| formula | space group | functional | formation energy [eV/atom] |
|---|---|---|---|
| Ge6S2SeTe3 | C2/m, #12 | r2SCAN meta-GGA | -0.04 |